LaRhZn2 in Cmcm
functional: r2SCAN meta-GGA
ΔHf: -0.6 eV/atom

Fe₂Mo₂O₉ in R3̄, no. 148
functional: r2SCAN+U
largest atomic magnetic moment: 3.70 μB
magnetization: 0.00 T
energetic preference for ferromagnetism over the lowest-lying alternative ordering: -163 meV per magnetic atom

SrFeSi₂O₆ in Cmcm, no. 63
functional: r2SCAN+U
calculated density: 3.37 g cm⁻³
signed distance to the hull of all other phases (positive above): 29 meV/atom

Rb₂CrF₆ in C2/m, no. 12
functional: a search for the first decomposition (r2SCAN+rVV10), in part estimated by learned potentials
ΔE for F₂ release: 4.38 eV per molecule
mass loss as F₂ in the first decomposition step: 5.6 %

Fe₃GeTe in P6̄m2, no. 187, double counting: fixed, kelvin: 600
functional: PBEsol+DMFT at 600 K with a fixed double counting, paramagnetic
DMFT gap in the paramagnetic phase: 0.0 eV
largest long-lived local moment along one axis in paramagnetic DMFT: 2.2 μB
largest single-axis instantaneous local moment from dynamical mean-field theory: 2.53 μB

K₂SrWO₅ in P4mm, no. 99
functional: r2SCAN meta-GGA
magnetic moment per atom: 0.0 μB/atom

RbFeMo2O8 in P-3
functional: r2SCAN+U
calculated density: 3.72 g cm⁻³
signed distance to the hull of all other phases (positive above): -12 meV/atom

TiW₄ in I4/mmm, no. 139
functional: DFT (PBE)
average volume per atom: 16 Å³ per atom

silver bromide in P4₂/mmc, no. 131
functional: HSE06 hybrid DFT
ΔHf: -0.4 eV/atom
experiment: AgBr (Fm-3m): formation enthalpy = -100.37 kJ/mol (298 K)

Ba₂CdPb in Fm3̄m, no. 225
functional: r2SCAN+rVV10
magnetic moment per atom: 0.0 μB/atom

ScCr4Fe8 in I4/mmm
functional: DFT (PBEsol)
ΔHf: 0.0 eV/atom

MgSiN2 in R-3m
functional: HSE06 hybrid DFT
calculated band gap Eg: 5.8 eV
experiment: MgSiN2 (Pna21): band gap = 5.6 eV (X-ray emission and absorption)

RbPt₂S₃ in R3̄m, no. 166
functional: HSE06 hybrid DFT
calculated smallest direct band-gap energy Eg,dir: 2.15 eV

LiCaP in Pnma, no. 62
functional: r2SCANh
calculated smallest direct band-gap energy Eg,dir: 2.16 eV
calculated density: 2.27 g cm⁻³
signed distance to the hull of all other phases (positive above): -81 meV/atom

TaWC₂ in R3m, no. 160
functional: r2SCAN meta-GGA
ΔHf: -0.3 eV/atom

Ba2LuNbO6 in C2/m, gap: HSE06, wavelength: 589, thickness: 500
functional: an independent-particle absorption spectrum (r2SCAN, shifted to HSE06's gap)
Abbe no.: 30.4

ordered BSe₀.₂₅S₀.₇₅ in Pm, no. 6
functional: r2SCAN+rVV10
average volume per atom: 14 Å³ per atom

BaTcO₃ in Pm3̄m, no. 221, double counting: following, kelvin: 600
functional: PBEsol+DMFT at 600 K with no U on the anions
minimum of the magnetic-ion character at the VBM and at the CBM (DMFT, 0 if gapless or if the gap is set by a wide band): 0.0 %

CsPb in P4₂/nmc, no. 137
functional: r2SCAN meta-GGA
magnetic moment per atom: 0.0 μB/atom

MnTi₃N₄ in I4/mmm, no. 139
functional: r2SCAN meta-GGA
magnetic moment per atom: 0.0 μB/atom

TiTa₃N₂Cl in P3̄m1, no. 164
functional: DFT (PBE)
average volume per atom: 15 Å³ per atom

K₃NbO₄ in I4̄2m, no. 121
functional: r2SCAN meta-GGA
average volume per atom: 22 Å³ per atom

FeNbBr₆ in P1, no. 1
functional: r2SCAN+U
calculated density: 4.22 g cm⁻³
signed distance to the hull of all other phases (positive above): 23 meV/atom

Ni₂CoGe in I4/mmm, no. 139
functional: r2SCAN meta-GGA
magnetic moment per atom: 0.7 μB/atom